## LaMg4O(BO3)3 in Cm
hybrid DFT (HSE06) results
theoretical electronic band gap: 5.48 eV

## SrCaMnO$_{4}$ in No. 107
r2SCAN+U results
theoretical electronic band gap: 1.30 eV

## ScP$_{3}$O$_{9}$ in No. 9
hybrid DFT (HSE06) results
theoretical electronic band gap: 7.34 eV

## Cu$_{2}$ZnSnS$_{4}$ in No. 82
hybrid DFT (HSE06) results
theoretical electronic band gap: 1.34 eV